Calculated properties

Within RPBE, tetragonal intermetallic CoCuAl2 [P4/mmm] is found to have a density of states within about 0.2 eV of the Fermi level of 0.345 states/eV per atom, a mean Fermi velocity of 6.034 10⁵ m/s, a spin polarisation near the Fermi level of 5.29 % and a largest spin moment on one atom of 0.527 μB. Pb4SSe3 [Pmm2] (started as Pmm2) was studied in LDA, where its lowest optical phonon at the zone centre (negative if imaginary) equals 25.43 cm⁻¹.